DFT results

r²SCAN+rVV10 predicts that C18H6F10 [P-1] has a me* of 2.70 m_e.
DFT-r2SCAN predicts that Cs2Zn3PuF12 [R-3m] has an ab-plane hole mass of 0.82 m_e.
r²SCAN+U predicts that Sr7CaCo4Fe4O24 [R3m] has a logarithmic volume derivative of the magnetic moment of 0.30 and a K of 162 GPa.
r²SCAN+rVV10 predicts that Ba9As4S15 [R3m] has an electron DOS effective mass of 2.7 m_e, an electron effective density of states (Nc) at 300 K of 1.1e+20 cm^-3, an energy separation between the two lowest conduction bands of 0.41 eV, a hole effective mass of 3.3 m_e, a hole DOS effective mass of 4.3 m_e and a valence-band effective DOS at 300 K of 2.2e+20 cm^-3.
r²SCAN shifted to the HSE06 gap predicts that K2AmP4O12 [I-4] has a n(0) of 1.61, an electronic dielectric constant of 2.61, a n at 589 nm of 1.65, a long-wavelength birefringence of 0.011, a birefringence value (Δn) at λ = 589 nm of 0.017 and an E_onset (direct absorption, α = 1/μm) of 3.53 eV.
r²SCAN+rVV10 gives Cu2CdGeTe2Se2 [Fmm2] an imaginary part of the dielectric constant due to interband transitions at 3 eV of 6.9 and an imaginary part of the dielectric constant due to interband transitions at 5 eV of 9.3.
DFT-r2SCAN gives YbPt2Si [Pnma] a volume-normalized absorption cross section of a small nanosphere in water (400–700 nm) of 16 μm²/μm³ and a volume-normalized absorption cross section of a small nanosphere in water (700–1350 nm) of 5.9 μm²/μm³.
DFT-r2SCAN gives Eu2AuGe3 [Fmmm] a reflectance dip wavelength of 700 nm and a reflectivity at the dip wavelength of 41 %.
DFT-r2SCAN gives DyAg2In [Fm-3m] an ε1 at 633 nm of 0.90 and an imaginary part of the dielectric function at 633 nm of 22.
DFT-HSE06 predicts that ordered Cs2.5Na0.5As [P63/mmc] has a calculated Eg^dir of 0.83 eV and a calculated Eg (with SOC) of 0.49 eV.
DFT-r2SCAN gives CaMg2Ge2 [P4/nmm] a mean Bader charge on calcium atoms of 1.41 e, a mean Bader charge on magnesium atoms of 1.51 e and a mean Bader charge on germanium atoms of -2.22 e.
r²SCAN+rVV10 predicts that LiPuZrSe4 [Imma] has an average Bader volume of Li of 4.2 Å^3, an average Bader volume of Pu of 21.2 Å^3, an average Bader volume of Zr of 13.6 Å^3 and an average Bader volume of Se of 37.0 Å^3.